crystal & space group & case & method & remark & result \\
\hline
CaAu$_{4}$Ag$_{2}$ & I4/mmm & neutral native Ag interstitial (Ag$_{i}$), 28 atoms per supercell, pure elements as reference & r²SCAN & - & defect formation energy 2.37 eV \\
MgSn2As2 & - & (11-20) film, about 8 Å thick (on the ordered crystal's own axes), with Pb for the outermost Sn & r²SCAN & - & electron affinity 4.19 eV \\
NaLiTe(100) surface & P4/nmm & 6.7 Å thick & HSE & - & surface energy 0.41 J/m2 \\
Ru$_{2}$NiCu$_{5}$ & P3m1 & - & PET-OMat-S (machine-learned potential) & - & shear modulus (Hill average) 69.55 GPa; Young's modulus (Hill average) 184.3 GPa; elastic constant C11 293.6 GPa; elastic constant C12 144.7 GPa; elastic constant C13 105.2 GPa; elastic constant C33 285.2 GPa \\
AgAu3Sn4Sb4 & P-43m & - & r²SCAN & - & energy of formation 0.08 eV/atom \\
Sc2IrCu & Fm-3m & W substituting for Sc, 1 in 16 & GGA-PBEsol & - & density of states within about 0.4 eV of the Fermi level 0.633 states/eV per atom \\
Ta$_{3}$V$_{2}$S$_{8}$ & C2/m & - & r²SCAN & - & density of states within about 0.4 eV of the Fermi level 0.430 states/eV per atom; spin polarisation near the Fermi level -1.54 %; largest spin moment on one atom 1.999 μB \\
Mn$_{3}$In$_{2}$Al & P2/m & - & r²SCAN & - & lattice constant a 4.132 Å; lattice constant b 3.949 Å; lattice constant c 6.561 Å; density 6.888 g/cm³; mean distance to the nearest neighbour 2.809 Å; mean distance from In to its 12 nearest neighbours 2.903 Å \\
Sn$_{6}$AsP$_{2}$Se$_{6}$ & C2/m & - & OFR2 & doubtful: it includes the strain energy of another functional's geometry & energy of formation -0.27 eV/atom \\
PdAg(11-20) surface & P-6m2 & 5.6 Å thick & r²SCAN & - & work function 4.62 eV \\
Ga$_{6}$Ge$_{5}$ & R-3c & neutral Ge vacancy (V$_{Ge}$) (6-fold site), 44-site supercell, μ_Ga at the Ga-rich limit & r²SCAN & - & defect formation energy 1.51 eV \\
RhAsS(001) surface & P2$_{1}$3 & 14.4 Å thick & sX-LDA & - & ionization energy 5.53 eV \\